Sc₅NbRu₆ [No. 71] / r2SCAN meta-GGA / resistivity × MFP, worst axis: 10.7 ×10⁻¹⁶ Ω m²
BaZrZnAs₃ [No. 11] / r2SCAN+rVV10 / resistivity × MFP, worst axis: 106 ×10⁻¹⁶ Ω m²
SnAs₃Te₆ [No. 11] / r2SCAN+rVV10 / resistivity × MFP, worst axis: 197 ×10⁻¹⁶ Ω m²
Sr₂CuNiN₂ [No. 47] / r2SCAN meta-GGA / resistivity × MFP, worst axis: 264 ×10⁻¹⁶ Ω m²